We ran r²SCAN on V2Si (Pnma, #62) and found that its electronic density of states at the Fermi level N(EF) is 0.25 per eV per atom.
We ran r²SCAN on LaMgIr (Pnma, #62) and found that its electronic density of states at the Fermi level N(EF) is 0.49 per eV per atom.
We ran r2SCAN+U on Bi2MnPd3O8 (P-1, #2) and found that its electronic density of states at the Fermi level N(EF) is 0.26 per eV per atom.
When Li13Si4 (Pbam) is calculated with r²SCAN, the electronic density of states at the Fermi level N(EF) is 0.12 per eV per atom.
When IrAgZn2 (P4/mmm) is calculated with r²SCAN, the electronic density of states at the Fermi level N(EF) is 0.26 per eV per atom.
We ran r²SCAN on YZrRuIr (P4mm) and found that its electronic density of states at the Fermi level N(EF) is 0.27 per eV per atom.
When Sn2P (Cmcm, #63) is calculated with r²SCAN, the electronic density of states at the Fermi level N(EF) is 0.31 per eV per atom.
When CuAg2 (P4/nmm, #129) is calculated with r²SCAN, the electronic density of states at the Fermi level N(EF) is 0.27 per eV per atom.
When Y2Pd4Ga3Al (P-4m2) is calculated with r²SCAN, the electronic density of states at the Fermi level N(EF) is 0.59 per eV per atom.
We ran r²SCAN on Zr5MnFe4 (P4/mmm, #123) and found that its electronic density of states at the Fermi level N(EF) is 0.62 per eV per atom.
When Y2Ir7B3 (P6/mmm, #191) is calculated with r²SCAN, the electronic density of states at the Fermi level N(EF) is 0.47 per eV per atom.
We ran r²SCAN on Mg3CuAg4 (I4/mmm, #139) and found that its electronic density of states at the Fermi level N(EF) is 0.28 per eV per atom.
We ran r²SCAN on Sc2Pt3 (Fdd2) and found that its electronic density of states at the Fermi level N(EF) is 0.38 per eV per atom.
When Y2Sc3Pd4Si6 (Immm, #71) is calculated with r²SCAN, the electronic density of states at the Fermi level N(EF) is 0.29 per eV per atom.
When RuIrSi2 (Cm, #8) is calculated with r²SCAN, the electronic density of states at the Fermi level N(EF) is 0.30 per eV per atom.
We ran r²SCAN on Pt6Cu5Sn (Cmmm, #65) and found that its electronic density of states at the Fermi level N(EF) is 0.42 per eV per atom.
When PrNi2In (Pmma, #51) is calculated with r²SCAN, the electronic density of states at the Fermi level N(EF) is 0.55 per eV per atom.
We ran r²SCAN on La2CeYN4 (P2/m, #10) and found that its electronic density of states at the Fermi level N(EF) is 0.42 per eV per atom.
When LaYGa2Al2 (P-3m1) is calculated with r²SCAN, the electronic density of states at the Fermi level N(EF) is 0.45 per eV per atom.
We ran r²SCAN on TaNbNi14 (P4/mmm, #123) and found that its electronic density of states at the Fermi level N(EF) is 0.75 per eV per atom.
When Zr2AuSb3 (P-4m2, #115) is calculated with r²SCAN, the electronic density of states at the Fermi level N(EF) is 0.49 per eV per atom.
When Mg2Ni2Ga3 (C2/m, #12) is calculated with r²SCAN, the electronic density of states at the Fermi level N(EF) is 0.28 per eV per atom.
We ran r²SCAN on TaW3Mo8 (Cmmm, #65) and found that its electronic density of states at the Fermi level N(EF) is 0.46 per eV per atom.
We ran r²SCAN on Zr2Ni2Zn (Immm, #71) and found that its electronic density of states at the Fermi level N(EF) is 0.84 per eV per atom.
We ran r²SCAN on Nb3NiAl3Ge2 (P-62m, #189) and found that its electronic density of states at the Fermi level N(EF) is 0.26 per eV per atom.
When CaAgZn (Pnma) is calculated with r²SCAN, the electronic density of states at the Fermi level N(EF) is 0.55 per eV per atom.
When Ag5Al2 (P-1, #2) is calculated with r²SCAN, the electronic density of states at the Fermi level N(EF) is 0.25 per eV per atom.
We ran r2SCAN+rVV10 on Sr3Ce2UP6 (C2/m, #12) and found that its electronic density of states at the Fermi level N(EF) is 0.89 per eV per atom.
When VMnAlB2 (Amm2, #38) is calculated with r²SCAN, the electronic density of states at the Fermi level N(EF) is 0.53 per eV per atom.
When MgCu3P2 (C2/m, #12) is calculated with r²SCAN, the electronic density of states at the Fermi level N(EF) is 0.20 per eV per atom.
We ran r²SCAN on Sc4SnGe2 (I-42d, #122) and found that its electronic density of states at the Fermi level N(EF) is 0.16 per eV per atom.
When TiFeNiIr (Pmmm, #47) is calculated with r²SCAN, the electronic density of states at the Fermi level N(EF) is 0.54 per eV per atom.